r²SCAN + SOC run on WMo₂Te₂Se₄ (space group P3m1, trigonal) (remark: The undoped crystal's own electrons and holes change the coefficient by 10 μV/K or more up to 10¹⁹ per cm³ at 600 K and up to 10²⁰ at 900 K, and the second set's often at heavier doping and lower temperature too. Those values, of which some even have their sign reversed, hang on the gap, and on giving electrons and holes the same relaxation time. r2SCAN usually makes a gap too narrow. HSE06 gives these bands a gap of 0.69 eV) finished: intrinsic carrier concentration ni at T = 300 K = 1.1e+15 cm^-3, intrinsic carrier concentration ni at T = 600 K = 7.1e+17 cm^-3, intrinsic carrier concentration ni at T = 900 K = 8.2e+18 cm^-3
r²SCAN + SOC run on Zn₂OSe (space group I4̄2d, tetragonal) (remark: The undoped crystal's own electrons and holes change the coefficient by 10 μV/K or more up to 10¹⁸ per cm³ at 900 K, and the second set's often at heavier doping and lower temperature too. Those values hang on the gap, and on giving electrons and holes the same relaxation time. r2SCAN usually makes a gap too narrow. HSE06 gives these bands a gap of 1.80 eV) finished: intrinsic carrier concentration ni at T = 900 K = 6.4e+16 cm^-3
hybrid DFT (HSE06) run on PrCd₃P₃ (space group P6₃/mmc, hexagonal) finished: intrinsic carrier concentration ni at T = 600 K = 6.2e+15 cm^-3, intrinsic carrier concentration ni at T = 900 K = 2.9e+17 cm^-3
r²SCAN + SOC run on DyMoB₄ (space group Pbam, orthorhombic) (remark: The undoped crystal's own electrons and holes change the coefficient by 10 μV/K or more up to 10¹⁸ per cm³ at 300 K, up to 10¹⁹ at 600 K and up to 10²⁰ at 900 K, and the second set's often at heavier doping and lower temperature too. Those values, of which some even have their sign reversed, hang on the gap, and on giving electrons and holes the same relaxation time. r2SCAN usually makes a gap too narrow. In the DFT code and without spin-orbit coupling, HSE06 gives these bands a gap of 0.49 eV) finished: intrinsic carrier concentration ni at T = 300 K = 1.5e+17 cm^-3, intrinsic carrier concentration ni at T = 600 K = 1e+19 cm^-3, intrinsic carrier concentration ni at T = 900 K = 5.6e+19 cm^-3
HSE06 + SOC run on Cu2CdSiTe2S2 (space group Fmm2) finished: intrinsic carrier concentration ni at T = 600 K = 5.2e+14 cm^-3, intrinsic carrier concentration ni at T = 900 K = 4.9e+16 cm^-3
HSE06 + SOC run on Bi₄Te₅S (space group Cm, monoclinic) finished: intrinsic carrier concentration ni at T = 300 K = 1.9e+18 cm^-3, intrinsic carrier concentration ni at T = 600 K = 1.2e+19 cm^-3, intrinsic carrier concentration ni at T = 900 K = 3.3e+19 cm^-3
HSE06 + SOC run on InSbSe (space group Pm, monoclinic) finished: intrinsic carrier concentration ni at T = 900 K = 1.5e+16 cm^-3
HSE06 + SOC run on SrBiO₃ (space group C2/c, monoclinic) finished: intrinsic carrier concentration ni at T = 900 K = 5.8e+16 cm^-3
HSE06 + SOC run on BaAg₂GeSeS₃ (space group P1, triclinic) finished: intrinsic carrier concentration ni at T = 900 K = 3.2e+15 cm^-3
r²SCAN + SOC run on BiInTe₃ (space group P2₁/m, monoclinic) (remark: The undoped crystal's own electrons and holes change the coefficient by 10 μV/K or more up to 10¹⁹ per cm³ at 300 K, up to 10²⁰ at 600 K and up to 10²⁰ at 900 K, and the second set's often at heavier doping and lower temperature too. Those values, of which some even have their sign reversed, hang on the gap, and on giving electrons and holes the same relaxation time. r2SCAN usually makes a gap too narrow. HSE06 gives these bands a gap of 0.24 eV) finished: intrinsic carrier concentration ni at T = 300 K = 1.7e+18 cm^-3, intrinsic carrier concentration ni at T = 600 K = 1.7e+19 cm^-3, intrinsic carrier concentration ni at T = 900 K = 4.7e+19 cm^-3
HSE06 + SOC run on Hf3PN6 (space group Cmc21) finished: intrinsic carrier concentration ni at T = 300 K = 4.2e+21 cm^-3, intrinsic carrier concentration ni at T = 600 K = 4.2e+21 cm^-3, intrinsic carrier concentration ni at T = 900 K = 4.2e+21 cm^-3
HSE06 + SOC run on BaAs2 (space group Pc) finished: intrinsic carrier concentration ni at T = 600 K = 5.5e+16 cm^-3, intrinsic carrier concentration ni at T = 900 K = 1.5e+18 cm^-3